Simulation summary

SrNbTeO6 (P-31c) | r2SCAN | optical dielectric constant (real part, 633 nm) 0.61 | imaginary part of the relative permittivity at 633 nm 5.9
Y₂ZrInC (#123) | r2SCAN | optical dielectric constant (real part, 633 nm) 13 | imaginary part of the relative permittivity at 633 nm 23
BaLa(BO₃)₂ (#148) | r2SCAN | optical dielectric constant (real part, 633 nm) 1.2 | imaginary part of the relative permittivity at 633 nm 0.65
WNi₂Cu (#123) | r2SCAN | optical dielectric constant (real part, 633 nm) -10 | imaginary part of the relative permittivity at 633 nm 23
Y₄GaTeSe₂ (#10) | r2SCAN+rVV10 | optical dielectric constant (real part, 633 nm) 0.98 | imaginary part of the relative permittivity at 633 nm 8.5
Heusler Ru₂NbAl | r2SCAN | optical dielectric constant (real part, 633 nm) 30 | imaginary part of the relative permittivity at 633 nm 22
Ca₂Au₃Si (#25) | r2SCAN | optical dielectric constant (real part, 633 nm) -2.8 | imaginary part of the relative permittivity at 633 nm 10
La8Ag (I4/mmm) | r2SCAN | optical dielectric constant (real part, 633 nm) -20 | imaginary part of the relative permittivity at 633 nm 23